Simulation summary

Fe2CoPd in P4/mmm, (110) surface, 3.9 Å film by GGA-PBE → average nearest-neighbor distance ⟨dNN⟩ 2.403 Å, film thickness t from the outermost nuclear positions 1.957 Å, shortest interatomic distance 2.325 Å
tetragonal zirconium trialuminide(100), 6.0 Å thin film by GGA-PBE → average nearest-neighbor distance ⟨dNN⟩ 2.842 Å, film thickness t from the outermost nuclear positions 4.223 Å, shortest interatomic distance 2.811 Å
ordered CuS0.5Te0.5 in #99, isolated sheet, thickness of 2 layers by PBE+D3(BJ) → average nearest-neighbor distance ⟨dNN⟩ 2.372 Å, vertical distance between the top and bottom atoms 8.865 Å, average spacing between adjacent layers 5.578 Å
AgBP2S6 in #5, isolated sheet, thickness of 2 layers by rVV10 → average nearest-neighbor distance ⟨dNN⟩ 2.058 Å, vertical distance between the top and bottom atoms 10.04 Å, average spacing between adjacent layers 6.395 Å
ZrSnS4 in C2/m, sheet, 1 layer by PBE+D3(BJ) → average nearest-neighbor distance ⟨dNN⟩ 2.558 Å, vertical distance between the top and bottom atoms 2.951 Å, lattice parameter along the a axis 3.641 Å, b 6.387 Å
yttrium arsenide, slab cut parallel to the (001) plane, ≈12 Å thick, Y → La substitution at the outermost Y sites by GGA-PBE → average nearest-neighbor distance ⟨dNN⟩ 2.910 Å, vertical distance between the top and bottom atoms 8.882 Å, first-neighbor distance from a substitutional site to the film's host atoms 2.913 Å
Mg2Ti3O8(100) in #12, 4.9 Å thin film by GGA-PBE → average nearest-neighbor distance ⟨dNN⟩ 1.912 Å, film thickness t from the outermost nuclear positions 3.234 Å, shortest interatomic distance 1.893 Å
TiNbGeSi3 in C2, (100) surface, 8.4 Å film by GGA-PBEsol → average nearest-neighbor distance ⟨dNN⟩ 2.566 Å, film thickness t from the outermost nuclear positions 6.727 Å, shortest interatomic distance 2.508 Å
cesium dichloroiodide(11-20) in #166, 6.0 Å thin film by DFT-LDA → average nearest-neighbor distance ⟨dNN⟩ 2.760 Å, film thickness t from the outermost nuclear positions 3.395 Å, shortest interatomic distance 2.546 Å
bismuth sulfide in #166, isolated sheet, thickness of 2 layers by PBE+D3(BJ) → average nearest-neighbor distance ⟨dNN⟩ 2.777 Å, vertical distance between the top and bottom atoms 15.80 Å, average spacing between adjacent layers 9.177 Å
ordered PbTe0.5S0.5(11-20) in #166, 6.5 Å thin film by r²SCAN → average nearest-neighbor distance ⟨dNN⟩ 2.929 Å, film thickness t from the outermost nuclear positions 4.754 Å, shortest interatomic distance 2.786 Å
WCrN2(110) in #107, 5.9 Å thin film by GGA-PBE (remark: doubtful) → average nearest-neighbor distance ⟨dNN⟩ 1.937 Å, film thickness t from the outermost nuclear positions 4.332 Å, shortest interatomic distance 1.800 Å